DFT results

## a C vacancy near the interface of SiO2 on the polar faces of 4H-SiC, 3.1 Å into the 4H-SiC from interface 2, the C face, (000-1), of 4H-SiC against SiO2, at a site bonded to 4 Si
HSE06 hybrid DFT results
remark: one site in one model; shallow levels aren't counted; the carrier is trapped on other atoms nearby
stable charge state in the p-type limit (E_F at the top of the 4H-SiC valence band): 2 e
stable charge state for E_F at the 4H-SiC conduction band minimum: -2 e